Zn$_{2}$Pd$_{9}$Y (P4/mmm, no. 123)
functional: r2SCAN
unscreened plasma energy of free electrons: 3.96 eV
least unscreened plasma energy over polarisations: 3.43 eV
sunlight absorbed by an opaque piece: 38 %
daylight through a 10 nm film: 20 %
width of hyperbolic range: 0.00 eV
mean interband ε2 from 800 to 2500 nm: 37

ZnCaSi (P6$_{3}$/mmc, no. 194)
functional: r2SCAN
unscreened plasma energy of free electrons: 1.56 eV
least unscreened plasma energy over polarisations: 1.22 eV
lowest plasmon: 13.70 eV
sunlight absorbed by an opaque piece: 50 %
daylight through a 10 nm film: 18 %
width of hyperbolic range: 0.00 eV

Al$_{2}$Ag$_{2}$Ba (I4/mmm, no. 139)
functional: r2SCAN
unscreened plasma energy of free electrons: 5.20 eV
least unscreened plasma energy over polarisations: 3.68 eV
lowest plasmon: 8.56 eV
plasmonic quality −ε1/ε2 at 633 nm: 0.71
sunlight absorbed by an opaque piece: 34 %
daylight through a 10 nm film: 33 %

Ca$_{3}$TlI$_{8}$ (R$\bar{3}$m, no. 166)
functional: r2SCAN+rVV10
unscreened plasma energy of free electrons: 1.24 eV
least unscreened plasma energy over polarisations: 0.93 eV
lowest plasmon: 0.60 eV
interband onset: 1.29 eV
width of clear window above plasmon: 0.69 eV
sunlight absorbed by an opaque piece: 87 %

In$_{9}$MgY$_{2}$ (P4/mmm, no. 123)
functional: r2SCAN
unscreened plasma energy of free electrons: 5.92 eV
least unscreened plasma energy over polarisations: 5.77 eV
lowest plasmon: 11.92 eV
plasmonic quality −ε1/ε2 at 633 nm: 1.1
sunlight absorbed by an opaque piece: 22 %
daylight through a 10 nm film: 16 %

Zn$_{2}$AgCu (P4/mmm, no. 123)
functional: r2SCAN
unscreened plasma energy of free electrons: 8.98 eV
least unscreened plasma energy over polarisations: 8.44 eV
lowest plasmon: 11.73 eV
plasmonic quality −ε1/ε2 at 633 nm: 4.4
sunlight absorbed by an opaque piece: 19 %
daylight through a 10 nm film: 48 %

Zn$_{2}$PtCo (Fm$\bar{3}$m, no. 225)
functional: r2SCAN
unscreened plasma energy of free electrons: 5.49 eV
lowest plasmon: 13.98 eV
plasmonic quality −ε1/ε2 at 633 nm: 0.80
sunlight absorbed by an opaque piece: 32 %
daylight through a 10 nm film: 28 %
mean interband ε2 from 800 to 2500 nm: 43

ZnPdCaSr (R3m, no. 160)
functional: r2SCAN+rVV10
unscreened plasma energy of free electrons: 4.34 eV
least unscreened plasma energy over polarisations: 4.07 eV
lowest plasmon: 6.76 eV
plasmonic quality −ε1/ε2 at 633 nm: 1.6
sunlight absorbed by an opaque piece: 32 %
daylight through a 10 nm film: 55 %

HfTi4Ir5 (P4/mmm)
functional: r2SCAN
unscreened plasma energy of free electrons: 4.71 eV
least unscreened plasma energy over polarisations: 4.64 eV
lowest plasmon: 13.22 eV
sunlight absorbed by an opaque piece: 43 %
daylight through a 10 nm film: 14 %
width of hyperbolic range: 0.00 eV

Sr2Zn5Sn3 (Ibam)
functional: r2SCAN
unscreened plasma energy of free electrons: 3.69 eV
least unscreened plasma energy over polarisations: 2.77 eV
lowest plasmon: 11.88 eV
sunlight absorbed by an opaque piece: 42 %
daylight through a 10 nm film: 17 %
width of hyperbolic range: 0.00 eV

In$_{4}$RhY (Cmcm, no. 63)
functional: r2SCAN
unscreened plasma energy of free electrons: 4.51 eV
least unscreened plasma energy over polarisations: 3.49 eV
lowest plasmon: 12.26 eV
plasmonic quality −ε1/ε2 at 633 nm: 0.11
sunlight absorbed by an opaque piece: 38 %
daylight through a 10 nm film: 20 %

Sn$_{2}$Ag$_{2}$LaCa$_{2}$ (R$\bar{3}$m, no. 166)
functional: r2SCAN
unscreened plasma energy of free electrons: 2.29 eV
least unscreened plasma energy over polarisations: 2.11 eV
lowest plasmon: 10.74 eV
sunlight absorbed by an opaque piece: 53 %
daylight through a 10 nm film: 24 %
width of hyperbolic range: 0.00 eV

SrLa4Pt4 (I4/m)
functional: r2SCAN
unscreened plasma energy of free electrons: 3.11 eV
least unscreened plasma energy over polarisations: 2.59 eV
lowest plasmon: 11.10 eV
plasmonic quality −ε1/ε2 at 633 nm: 0.83
sunlight absorbed by an opaque piece: 45 %
daylight through a 10 nm film: 51 %

CoYSi$_{3}$ (Cmmm, no. 65)
functional: r2SCAN
unscreened plasma energy of free electrons: 3.77 eV
least unscreened plasma energy over polarisations: 2.82 eV
lowest plasmon: 17.63 eV
sunlight absorbed by an opaque piece: 51 %
daylight through a 10 nm film: 31 %
width of hyperbolic range: 0.00 eV

GaAl14Si (Amm2)
functional: r2SCAN
unscreened plasma energy of free electrons: 9.48 eV
least unscreened plasma energy over polarisations: 9.20 eV
lowest plasmon: 16.06 eV
plasmonic quality −ε1/ε2 at 633 nm: 2.6
sunlight absorbed by an opaque piece: 8 %
daylight through a 10 nm film: 7 %

Zn$_{4}$NbSc (F$\bar{4}$3m, no. 216)
functional: r2SCAN
unscreened plasma energy of free electrons: 3.38 eV
lowest plasmon: 14.42 eV
sunlight absorbed by an opaque piece: 46 %
daylight through a 10 nm film: 23 %
mean interband ε2 from 800 to 2500 nm: 33

Ir$_{4}$Y$_{3}$P$_{4}$ (Immm, no. 71)
functional: r2SCAN
unscreened plasma energy of free electrons: 2.63 eV
least unscreened plasma energy over polarisations: 1.73 eV
lowest plasmon: 19.72 eV
sunlight absorbed by an opaque piece: 55 %
daylight through a 10 nm film: 31 %
width of hyperbolic range: 0.00 eV

Ga$_{4}$Rh$_{2}$Mg$_{3}$ (C2/m, no. 12)
functional: r2SCAN
unscreened plasma energy of free electrons: 5.87 eV
least unscreened plasma energy over polarisations: 4.55 eV
lowest plasmon: 14.82 eV
plasmonic quality −ε1/ε2 at 633 nm: 0.24
sunlight absorbed by an opaque piece: 39 %
daylight through a 10 nm film: 33 %

ScRhSi3 (Cmmm)
functional: r2SCAN
unscreened plasma energy of free electrons: 4.08 eV
least unscreened plasma energy over polarisations: 2.70 eV
lowest plasmon: 18.72 eV
sunlight absorbed by an opaque piece: 48 %
daylight through a 10 nm film: 28 %
width of hyperbolic range: 0.00 eV

SrRuRhSb2 (I-4m2)
functional: r2SCAN
unscreened plasma energy of free electrons: 3.62 eV
least unscreened plasma energy over polarisations: 3.13 eV
lowest plasmon: 12.03 eV
sunlight absorbed by an opaque piece: 48 %
daylight through a 10 nm film: 32 %
width of hyperbolic range: 0.00 eV

ZnZr$_{2}$Ge$_{2}$ (C2/m, no. 12)
functional: r2SCAN
unscreened plasma energy of free electrons: 2.18 eV
least unscreened plasma energy over polarisations: 1.80 eV
lowest plasmon: 17.09 eV
sunlight absorbed by an opaque piece: 46 %
daylight through a 10 nm film: 23 %
width of hyperbolic range: 0.00 eV

Sr3Rh3P (C2/m)
functional: r2SCAN
unscreened plasma energy of free electrons: 2.08 eV
least unscreened plasma energy over polarisations: 1.84 eV
lowest plasmon: 11.21 eV
sunlight absorbed by an opaque piece: 53 %
daylight through a 10 nm film: 30 %
width of hyperbolic range: 0.00 eV

Zn$_{2}$MgLa (Fm$\bar{3}$m, no. 225)
functional: r2SCAN
unscreened plasma energy of free electrons: 5.06 eV
lowest plasmon: 12.37 eV
interband onset: 0.44 eV
plasmonic quality −ε1/ε2 at 633 nm: 0.54
sunlight absorbed by an opaque piece: 39 %
daylight through a 10 nm film: 26 %

PdLa$_{2}$Si$_{3}$ (Imm2, no. 44)
functional: r2SCAN
unscreened plasma energy of free electrons: 3.06 eV
least unscreened plasma energy over polarisations: 2.84 eV
lowest plasmon: 13.48 eV
sunlight absorbed by an opaque piece: 49 %
daylight through a 10 nm film: 26 %
width of hyperbolic range: 0.00 eV

AuRhLa$_{2}$ (R$\bar{3}$m, no. 166)
functional: r2SCAN
unscreened plasma energy of free electrons: 3.68 eV
least unscreened plasma energy over polarisations: 3.43 eV
lowest plasmon: 11.04 eV
plasmonic quality −ε1/ε2 at 633 nm: 0.45
sunlight absorbed by an opaque piece: 43 %
daylight through a 10 nm film: 30 %

Pd$_{5}$ScB (P4/mmm, no. 123)
functional: r2SCAN
unscreened plasma energy of free electrons: 4.00 eV
least unscreened plasma energy over polarisations: 3.71 eV
lowest plasmon: 9.39 eV
sunlight absorbed by an opaque piece: 47 %
daylight through a 10 nm film: 19 %
width of hyperbolic range: 0.00 eV

Pt7In3 (C2/m)
functional: r2SCAN
unscreened plasma energy of free electrons: 3.68 eV
least unscreened plasma energy over polarisations: 2.88 eV
lowest plasmon: 20.33 eV
plasmonic quality −ε1/ε2 at 633 nm: 0.10
sunlight absorbed by an opaque piece: 39 %
daylight through a 10 nm film: 18 %

AlCo$_{6}$Ge (P4/mmm, no. 123)
functional: r2SCAN
unscreened plasma energy of free electrons: 5.29 eV
least unscreened plasma energy over polarisations: 5.22 eV
lowest plasmon: 19.10 eV
plasmonic quality −ε1/ε2 at 633 nm: 0.26
sunlight absorbed by an opaque piece: 38 %
daylight through a 10 nm film: 27 %

Ag$_{2}$SrBS$_{4}$ (I$\bar{4}$2m, no. 121)
functional: r2SCAN
unscreened plasma energy of free electrons: 2.32 eV
least unscreened plasma energy over polarisations: 2.18 eV
lowest plasmon: 17.29 eV
sunlight absorbed by an opaque piece: 75 %
daylight through a 10 nm film: 86 %
width of hyperbolic range: 0.00 eV

hexagonal RuScSi
functional: r2SCAN
unscreened plasma energy of free electrons: 2.48 eV
least unscreened plasma energy over polarisations: 1.00 eV
lowest plasmon: 19.53 eV
sunlight absorbed by an opaque piece: 46 %
daylight through a 10 nm film: 24 %
width of hyperbolic range: 0.17 eV

MgZrP2 (R-3m)
functional: r2SCAN
unscreened plasma energy of free electrons: 2.50 eV
least unscreened plasma energy over polarisations: 2.32 eV
lowest plasmon: 0.58 eV
width of clear window above plasmon: 0.35 eV
plasmonic quality −ε1/ε2 at 633 nm: 0.22
sunlight absorbed by an opaque piece: 57 %

AuPd$_{4}$Co (Pmmm, no. 47)
functional: r2SCAN
unscreened plasma energy of free electrons: 5.49 eV
least unscreened plasma energy over polarisations: 4.82 eV
plasmonic quality −ε1/ε2 at 633 nm: 0.65
sunlight absorbed by an opaque piece: 31 %
daylight through a 10 nm film: 23 %
width of hyperbolic range: 0.00 eV